{"compound": "In4Al4P3As5", "space_group": "Cm", "system": "neutral P-on-As antisite (site 2 of 5), 32-atom cell, from the pure elements", "method": "r²SCAN+D3(BJ)", "remark": "doubtful: it includes the strain energy of another functional's geometry", "formation energy E_f [eV]": -0.1}
{"compound": "cubic ZrTi3N", "space_group": "Pm-3m, cubic", "system": "neutral point defect V_N, 35-atom cell, chemical potentials of the pure elements", "method": "r²SCAN", "formation energy E_f [eV]": 4.0}
{"compound": "SrHfIr2Al", "space_group": "I-4m2", "system": "neutral Hf vacancy, 25-atom cell, from the pure elements", "method": "DFT-LDA", "remark": "doubtful: it includes the strain energy of another functional's geometry", "formation energy E_f [eV]": 3.8}
{"compound": "orthorhombic Pb2CdSe2Te", "space_group": "Immm, orthorhombic", "system": "neutral point defect Se_Cd, 30-atom cell, chemical potentials of the pure elements", "method": "DFT-LDA", "remark": "doubtful: it includes the strain energy of another functional's geometry", "formation energy E_f [eV]": 1.5}
{"compound": "tetragonal Sc3Co2Pd", "space_group": "P4/mmm, tetragonal", "system": "neutral point defect Sc_Co, 24-atom cell, chemical potentials of the pure elements", "method": "r²SCAN+rVV10", "formation energy E_f [eV]": 2.1}
{"compound": "tetragonal ordered Hf0.5Zr0.5Ga3", "space_group": "P4/mmm, tetragonal", "system": "neutral point defect V_Ga (next to 8 Ga, 2 Hf and 2 Zr), 32-atom cell, chemical potentials of the pure elements", "method": "GGA-PBEsol", "remark": "doubtful", "formation energy E_f [eV]": 0.5}
{"compound": "monoclinic SnPtS3Se", "space_group": "C2/m, monoclinic", "system": "neutral point defect S_Se, 48-atom cell, chemical potentials of the pure elements", "method": "r²SCAN", "formation energy E_f [eV]": 0.0}
{"compound": "rhombohedral Mn12Ge5", "space_group": "R32, rhombohedral", "system": "neutral point defect Mn_Ge (10-fold site), 34-site supercell, μ_Mn at the Mn-rich limit", "method": "r²SCAN+rVV10", "remark": "doubtful: it includes the strain energy of another functional's geometry", "formation energy E_f [eV]": 1.3}
{"compound": "orthorhombic SrCaGaSi", "space_group": "Amm2, orthorhombic", "system": "neutral point defect V_Sr, 28-atom cell, chemical potentials of the pure elements", "method": "GGA-PBEsol", "formation energy E_f [eV]": 2.8}
{"compound": "orthorhombic ordered Ta0.5Nb1.5C", "space_group": "Pmn2_1, orthorhombic", "system": "neutral point defect Nb_Ta, 24-atom cell, chemical potentials of the pure elements", "method": "GGA-PBEsol", "formation energy E_f [eV]": 0.2}
{"compound": "orthorhombic Au5Ag7", "space_group": "Pmm2, orthorhombic", "system": "neutral point defect V_Ag (site 2 of 5), 36-site supercell, μ_Ag at the Ag-rich limit", "method": "PET-OMAD-S (machine-learned potential)", "formation energy E_f [eV]": 1.0}
{"compound": "hexagonal Nb4AlC2As", "space_group": "P-6m2, hexagonal", "system": "neutral point defect Al_i, 32-atom cell, chemical potentials of the pure elements", "method": "PET-MAD-S 1.6 (machine-learned potential)", "formation energy E_f [eV]": 0.4}
{"compound": "orthorhombic LaPdNi4", "space_group": "Cmmm, orthorhombic", "system": "neutral point defect V_Ni (8-fold site), 36-atom cell, chemical potentials of the pure elements", "method": "r²SCAN", "remark": "doubtful: a label or description may not fit the structure that was computed", "formation energy E_f [eV]": 1.6}
{"compound": "trigonal Ca2NiC2", "space_group": "P-3m1, trigonal", "system": "neutral point defect V_C, 30-atom cell, chemical potentials of the pure elements", "method": "r²SCAN+rVV10", "remark": "doubtful", "formation energy E_f [eV]": 1.8}
{"compound": "cubic PuAl3", "space_group": "Pm-3m, cubic", "system": "neutral point defect V_Pu, 32-site supercell, μ_Pu at the Pu-rich limit", "method": "r²SCAN", "remark": "doubtful: it includes the strain energy of another functional's geometry", "formation energy E_f [eV]": 2.7}
{"compound": "monoclinic Bi3SbS3Te3", "space_group": "Cm, monoclinic", "system": "neutral point defect V_S (next to 3 Sb), 30-atom cell, chemical potentials of the pure elements", "method": "rVV10", "formation energy E_f [eV]": 1.6}
{"compound": "triclinic MgSnSb", "space_group": "P1, triclinic", "system": "neutral point defect V_Sn (site 2 of 2), 24-atom cell, chemical potentials of the pure elements", "method": "r²SCAN", "remark": "doubtful", "formation energy E_f [eV]": 1.8}
{"compound": "tetragonal MgNbPt2", "space_group": "P4/mmm, tetragonal", "system": "neutral point defect H_i, 32-atom cell, chemical potentials of the pure elements", "method": "r²SCAN", "formation energy E_f [eV]": 0.3}
{"compound": "rhombohedral AlSnS2", "space_group": "R-3m, rhombohedral", "system": "neutral point defect S_Al, 28-atom cell, chemical potentials of the pure elements", "method": "HSE", "remark": "doubtful: it includes the strain energy of another functional's geometry", "formation energy E_f [eV]": 4.9}
{"compound": "AuZn", "space_group": "P213", "system": "neutral H interstitial, 32-atom cell, Zn-rich", "method": "r²SCAN+D4", "formation energy E_f [eV]": 0.9}
{"compound": "tetragonal BaMg2AgGe", "space_group": "I4mm, tetragonal", "system": "neutral point defect Ge_Ag, 25-atom cell, chemical potentials of the pure elements", "method": "GGA-PBEsol", "formation energy E_f [eV]": -0.7}
{"compound": "tetragonal Ca2CoIn8", "space_group": "P4/mmm, tetragonal", "system": "neutral point defect V_In (site 1 of 3), 33-atom cell, chemical potentials of the pure elements", "method": "PET-OMAD-S (machine-learned potential)", "formation energy E_f [eV]": 0.9}
{"compound": "IrAsTe", "space_group": "P213", "system": "neutral Ir-on-Te antisite, 48-atom cell, from the pure elements", "method": "HSE", "remark": "doubtful: it includes the strain energy of another functional's geometry", "formation energy E_f [eV]": 3.7}
{"compound": "rhombohedral Ga6AlSb7", "space_group": "R3, rhombohedral", "system": "neutral point defect Al_Ga (site 2 of 2), 28-atom cell, chemical potentials of the pure elements", "method": "optB88-vdW", "remark": "doubtful: it includes the strain energy of another functional's geometry", "formation energy E_f [eV]": -0.2}
{"compound": "NbWMo2Se8", "space_group": "Cm", "system": "neutral Se vacancy (site 2 of 8), 24-atom cell, from the pure elements", "method": "HSE", "remark": "doubtful: it includes the strain energy of another functional's geometry", "formation energy E_f [eV]": 3.3}
{"compound": "tetragonal La2AsSe", "space_group": "I4_1/amd, tetragonal", "system": "neutral point defect V_La, 32-atom cell, chemical potentials of the pure elements", "method": "GGA-PBEsol", "formation energy E_f [eV]": 3.7}
{"compound": "tetragonal La2PdNi3As4", "space_group": "P-4m2, tetragonal", "system": "neutral point defect Pd_Ni (4-fold site), 30-atom cell, chemical potentials of the pure elements", "method": "GGA-PBEsol", "formation energy E_f [eV]": -0.5}
{"compound": "monoclinic BaCuCrTe3", "space_group": "P2_1/m, monoclinic", "system": "neutral point defect V_Ba, 24-atom cell, chemical potentials of the pure elements", "method": "BEEF-vdW", "remark": "doubtful: it includes the strain energy of another functional's geometry", "formation energy E_f [eV]": 3.6}
{"compound": "Ba2Pt6GaGe", "space_group": "R-3m", "system": "neutral Ga-on-Pt antisite, 30-atom cell, from the pure elements", "method": "MACE-MPA-0 (machine-learned potential)", "formation energy E_f [eV]": 0.1}
{"compound": "MgCd2HgS4", "space_group": "Pm", "system": "neutral H interstitial, 32-atom cell, from the pure elements", "method": "r²SCAN", "formation energy E_f [eV]": 1.5}
{"compound": "rhombohedral ordered AlP0.25Sb0.75", "space_group": "R3m, rhombohedral", "system": "neutral point defect Sb_P, 32-atom cell, chemical potentials of the pure elements", "method": "PET-OMAD-S (machine-learned potential)", "formation energy E_f [eV]": 0.5}
{"compound": "orthorhombic B3P2As", "space_group": "Pmm2, orthorhombic", "system": "neutral point defect As_B (site 3 of 4), 24-atom cell, chemical potentials of the pure elements", "method": "WC", "remark": "doubtful: it includes the strain energy of another functional's geometry", "formation energy E_f [eV]": 4.2}